## hexagonal Mg₃In₃Sn in P6₃/m
r2SCAN results
shortest Mg–In bond length: 3.06 Å
shortest Mg–Sn bond length: 3.17 Å